formula & system & method & remark & atom-to-atom spread (1σ) of the initial-state Zn 1s shift [eV] & initial-state min(E$_B$) − ⟨E$_B$⟩ for Zn 1s [eV] & ΔBE_max(Zn 1s) (initial-state approximation, referenced to the site average) [eV] \\
\hline
amorphous In-Ga-Zn oxide (In:Ga:Zn = 1:4:1) & 12 Zn atoms, defect-free, quenched sample 6 & r²SCAN & not checked against measurements; a learned potential made the glass & 0.26 & -0.52 & 0.55 \\